First-principles data

According to r²SCAN, Ga<sub>4</sub>PtPd<sub>3</sub>Ba<sub>2</sub> (P-4m2) has an intensity reflection coefficient at 450 nm of 50 %, an intensity reflection coefficient at 550 nm of 62 %, an intensity reflection coefficient at 633 nm of 67 % and an intensity reflection coefficient at 650 nm of 69 %.
At the r²SCAN level, GaPt<sub>3</sub> (P4/mbm) shows a Drude plasma frequency of 3.58 eV, a Fermi-surface rms average of v<sub>F</sub> of 3.69 ×10⁵ m/s, a ρλ of 15.3 ×10⁻¹⁶ Ω m², an ω<sub>p</sub>,min of 3.20 eV, a plasma frequency along the direction where it is highest of 3.76 eV and a best-axis ρλ of 14.0 ×10⁻¹⁶ Ω m².
At the r²SCAN level, CaZr3N4 (P63/mmc) shows a first-neighbor distance r(Zr–N) of 2.23 angstrom and a first-neighbor distance r(Ca–N) of 2.48 angstrom.
At the r²SCAN level, Sn<sub>2</sub>InPd<sub>9</sub> (P4/mmm) shows a Drude plasma frequency of 3.63 eV, a Fermi-surface rms average of v<sub>F</sub> of 3.74 ×10⁵ m/s, a ρλ of 16.2 ×10⁻¹⁶ Ω m², an ω<sub>p</sub>,min of 3.32 eV, a plasma frequency along the direction where it is highest of 3.78 eV and a best-axis ρλ of 15.7 ×10⁻¹⁶ Ω m².
According to r²SCAN, ZnAuCu<sub>2</sub>Mg<sub>2</sub>Sc<sub>2</sub> (P-4m2) has an electronic density of states N(E<sub>F</sub>) with SO coupling of 0.54 per eV per atom.
At the r²SCAN level, YMgB14 (Imma) shows a ρλ along the worst axis of 61.8 ×10⁻¹⁶ Ω m².
According to r2SCAN+rVV10, YPu3Te4 (Cmmm) has a magnetisation μ<sub>0M</sub> of 0.28 T and an electron spin polarisation at ε<sub>F</sub> of 20 %.
At the r2SCAN+U level, ZnCrO(AsO4) (Pnma) shows a 11 component of the elastic stiffness tensor in Voigt notation of 73.0 GPa, a 12 component of the elastic stiffness tensor in Voigt notation of 81.3 GPa, a 13 component of the elastic stiffness tensor in Voigt notation of 27.6 GPa, a 22 component of the elastic stiffness tensor in Voigt notation of 167 GPa, a 23 component of the elastic stiffness tensor in Voigt notation of 93.2 GPa and a 33 component of the elastic stiffness tensor in Voigt notation of 193 GPa.